DFT results

Task: estimate the r²SCAN result for ZrCr5P3 (space group P21/m).
Answer: lightness (L*) 79, a* (CIELAB colour) 1, CIE b* 3 and chroma C* 3

Q: What does r²SCAN give for SmPdIn (space group P-62m)?
A: The ε_2^inter(0.5 eV) is 42, the ε_2^inter(0.75 eV) is 29, the ε_2^inter(1 eV) is 27, the ε_2^inter(1.25 eV) is 26, the ε_2^inter(1.5 eV) is 18 and the ε_2^inter(2 eV) is 17.